[r2SCAN+rVV10] amorphous InGaZnO4, reaction Zn-O + HBr → Zn-Br + H-O of one molecule with one Zn-O bond, at one 1.97 Å bond picked as typical, with the attacked Zn bonded to 4 O, and the leaving O to 1 Zn, 1 Ga and 2 In at angles of 104°, 106° and 112° to the bond (remark: this method missed its lab check on reaction energies; a learned potential made the glass; other bonds change too; the search is unsure in glasses with a metal; the molecule falls apart with no barrier; includes a lasting rearrangement of the glass): reaction free energy (25 °C, 1 bar of each gas) = 1.57 eV, reaction free energy (400 °C, 1 bar of each gas) = 2.21 eV, reaction free energy (900 °C, 1 bar of each gas) = 3.05 eV
[rev-vdW-DF2] HF/ZrSi₂(021) (c < a < b setting, Si-terminated): ZPE change on adsorption = 0 eV, q_ads (Bader) = -0.20 e, adsorption-induced work function change at a coverage of one adsorbate per 0.92 nm² = 0.10 eV, harmonic ν_max of the adsorbate = 2236 cm⁻¹
[transition-state theory on rev-vdW-DF2//r2SCAN+rVV10] α-cristobalite SiO2(101) with 4.9 single silanols per nm², reaction Co(CO)3(NO) → Co(CO)2(NO)* + CO (neutral ligand's displacement), 1.63 nm² cell (remark: not checked against measurements): log k (base 10, s⁻¹) referenced to the adsorbed state, T = 300 °C = 1.9, log k (base 10, s⁻¹) referenced to the adsorbed state, T = 400 °C = 3.7
[harmonic transition-state theory on RPBE//rev-vdW-DF2] reaction NiCp(NO)* → Ni(Cp)* + NO* on Ni-terminated δ-Ni2Si(100) (axes b < a < c) precovered with 5.7 CH3 per nm², cell cross-section 1.05 nm^2 (remark: the layer rearranges into a higher form than its reference, and a lower one may exist; DFT didn't follow the whole path; may be too fast, as any rise to the separated fragments isn't counted; the reactant is unbound in this method, so this means little): lg(k_fwd/s⁻¹) at 200 °C = 7.9, lg(k_fwd/s⁻¹) at 300 °C = 8.9, lg(k_fwd/s⁻¹) at 400 °C = 9.6
[PBEsol on HSE06 geometries] cubic diamond (carbon), Li_C defect, charge -2, spin 1/2, about C3v symmetry, nucleus: C with 4 C at 1.49 to 1.55 Å, 1.49 Å from the atom with the most spin, mean of 3 alike: ¹³C Fermi contact term a = -8.78 MHz, anisotropic ¹³C HFC A_aniso (A∥ = A_iso + 2A_aniso) = 1.27 MHz, Voronoi atomic spin population ρ = 0.004 electrons
[HSE06 hybrid DFT] alpha-alumina [R-3c, #167], (Cuᵢ–Mg_Al) defect complex, charge -1, spin 1/2, about C3 symmetry, nucleus: Al with 3 O at 1.79 Å and 1 Cu at 2.12 Å, with the most spin (remark: this charge is never the stable one; the isotropic part lacks core polarization): isotropic component of the aluminum-27 hyperfine interaction = 1246 MHz, ²⁷Al anisotropic hyperfine constant b (A∥ = a + 2b) = 34.8 MHz
[HSE06 on r2SCAN+rVV10 geometries] GaN in the flat-layer P6_3/mmc-type hexagonal structure (planarity imposed), with Li on 12.5% and Zr on 25% of cation sites, fully relaxed, single Ga₃₀Zr₁₂Li₆N₄₈ SQS (remark: not checked against measurements): valence band edge relative to the wurtzite VBM, with levels aligned at the anions = 0.21 eV, CBM offset from the wurtzite phase with alignment at the anions = 0.04 eV
[LAK on r2SCAN geometries] amorphous In-Ga-Zn-O (In:Ga:Zn = 1:4:1), O atom (bonded to 2 In, 1 Ga and 1 Zn; 2.84 Å from the defect) at an O vacancy (charge 0; the missing O was bonded to 3 In and 1 Ga; nearest metals Ga at 1.6 Å, In at 1.8 Å, In at 2.6 Å, In at 2.7 Å and Ga at 3.2 Å) (remark: such values missed their lab check; a learned potential made the glass): nuclear quadrupole coupling constant C_Q of ¹⁷O = 2.39 MHz
[r2SCAN meta-GGA] gallium antimonide [F-43m, #216], Si on Sb's site at the Sb core of the 90° Shockley partial, Burgers vector 1/6⟨112⟩, line along ⟨110⟩, glide plane (111), core structure: glide set, with the double-period reconstruction, one defect per 17.3 Å of line: nearest-neighbour distance of Si in the bulk, charge state -1 = 2.42 angstrom, Lowdin charge of Si, bulk defect in charge state -1 = -0.01 e
[r2SCAN with HSE06 band edges] GaAl₇N₈ [Cm, #8], Nb_Ga defect, atomically ordered alloy (remark: less sure for a partly filled d or f shell; the host's gap may be too narrow): (2+/1+) CTL above the VBM = 2.87 eV, (2+/1+) CTL below the CBM = 2.36 eV, (1+/0) CTL above the VBM = 3.61 eV, (1+/0) CTL below the CBM = 1.62 eV, (0/1-) CTL above the VBM = 5.07 eV, (0/1-) CTL below the CBM = 0.16 eV
[TASK] V_O+NH defect near the interface of orthorhombic-phase Hf₀.₅Zr₀.₅O₂(100) on amorphous SiO₂, located 0.3 Å inside the orthorhombic Hf₀.₅Zr₀.₅O₂ layer from interface 1 (remark: one site in one model; one charge is only metastable; the passivant doesn't stay bonded at the defect; includes a wider rearrangement of the stack; its depth differs with its charge; the same calculation in HSE06 missed its lab check): thermodynamic transition level (+6/+5) with respect to the valence band maximum of orthorhombic Hf₀.₅Zr₀.₅O₂ = -0.11 eV
[HSE06 hybrid DFT] β-silicon nitride, (Si_N–C_N) defect complex, charge +1, spin 1/2, on the N site with 3 Si at a mean 1.73 Å and the N site with 3 Si at a mean 1.73 Å, about C1 symmetry, nucleus: Si with 3 N at 1.69 to 1.70 Å and 1 Si at 2.32 Å, 2.32 Å from the atom with the most spin (remark: this charge is never the stable one): Voronoi atomic spin population ρ = 0.181 electrons, s-projected spin magnetization within the atom's PAW sphere = 0.012 electrons, p-orbital spin population in the atom's PAW sphere = 0.057 electrons, integrated d spin density inside the atomic PAW sphere = 0.030 electrons
[binary-encounter-Bethe (BEB) theory on Hartree-Fock orbitals with an ωB97M-V threshold] gaseous Y(vinyl)3, name: trivinylyttrium (remark: not checked against measurements): ionization rate constant K_iz for Maxwellian electrons at T_e = 2 eV = 8e-16 m³/s, ionization rate constant K_iz for Maxwellian electrons at T_e = 3 eV = 5.6e-15 m³/s, ionization rate constant K_iz for Maxwellian electrons at T_e = 5 eV = 3.2e-14 m³/s, ionization rate constant K_iz for Maxwellian electrons at T_e = 10 eV = 1.5e-13 m³/s
[PW6B95-D3(BJ)//ωB97X-D3(BJ)] gas-phase protolysis Rh(EtCp)(chd) + CH3OH → Rh(CH3O)(chd) + EtCpH, EtCpH: 1-ethylcyclopentadiene, chd: 1,3-cyclohexadiene (remark: the same calculation in ωB97M-V missed its lab check on activation energies; the saddle lies below the separated products): singlet TS enthalpy relative to isolated reactants (T = 298 K) = 135.5 kJ/mol
[BEEF-vdW on rev-vdW-DF2 geometries] clean rutile SnO₂(110) slab, ordered monolayer of the amine C4H11N (R-NH2 → RNH2*, R = butyl) (remark: not checked against measurements; sensitive to the slab's thickness; a small difference, which magnifies errors; at one density or more, not every molecule is bonded to the surface): reaction energy per additional molecule as coverage goes from 3.11 to 4.66 nm⁻² (negative if favourable) = -0.7 eV
[r2SCAN+rVV10//rev-vdW-DF2] splitting of surface-bound SiH₂Cl₂ into adsorbed SiH₂Cl and one chlorine adatom on the silicon-terminated (111) face of CoSi₂ precovered with 5.4 cobalt atoms per square nanometer, cell cross-section 1.12 nm^2 (remark: not checked against measurements; may include the slab's own magnetism; an adsorbed state may be short-lived; it may split as it lands): Δ_rE for separately adsorbed species = -0.48 eV